First-principles data

Compound, Case, Functional, Remark, Result
a-In–Ga–Zn–O with cation ratio In:Ga:Zn = 3:2:1, "O atom (bonded to 2 In and 1 Ga at 1.88 to 2.10 Å), pristine, quenched model 8", r2SCAN, such values missed their lab check; a learned potential made the glass, quadrupole coupling C_Q of ¹⁷O 3.77 MHz; field-gradient asymmetry η 0.56
amorphous In-Zn-O with In:Zn = 1:1, "O atom (bonded to 3 In and 1 Zn; 3.65 Å from the defect) at interstitial H (charge -1; as a hydroxyl; nearest metals In at 2.5 Å, In at 2.7 Å, In at 2.8 Å, In at 2.8 Å and In at 3.1 Å)", LAK on r2SCAN geometries, "such values missed their lab check; a learned potential made the glass; it may ionize in a larger cell; metals trap two of the electrons, and in HSE06 such forms are almost never as stable as charge +1; the sign means little, as η is near 1", quadrupole coupling C_Q of ¹⁷O -1.76 MHz
amorphous In-Zn-O with In:Zn = 1:2, "O atom (bonded to 1 In and 3 Zn; 3.16 Å from the defect) at an O vacancy holding one H (charge +1; as H on metal; the missing O was bonded to 2 In and 2 Zn; nearest metals Zn at 1.9 Å, In at 2.3 Å, Zn at 2.6 Å, In at 2.7 Å and Zn at 3.1 Å)", LAK on r2SCAN geometries, such values missed their lab check; a learned potential made the glass, quadrupole coupling C_Q of ¹⁷O -2.16 MHz
amorphous In-Ga-Zn oxide (In:Ga:Zn = 3:1:1), "O atom (bonded to 2 In and 1 Zn; 3.82 Å from the defect) at an O vacancy (charge 0; the missing O was bonded to 3 In and 1 Zn; nearest metals In at 2.0 Å, In at 2.1 Å, Zn at 2.5 Å, In at 2.7 Å and Zn at 2.9 Å)", LAK on r2SCAN geometries, such values missed their lab check; a learned potential made the glass; it may ionize in a larger cell, quadrupole coupling C_Q of ¹⁷O 5.57 MHz